First-principles data

Crystal; Symmetry; Case; Functional; Remark; Substitution energy [eV]
Mg2Zn5Te7; Imm2; substitutional Al impurity at the Zn site (Al_Zn) (site 2 of 3), 1 in 10; DFT-r2SCAN; doubtful; 1.43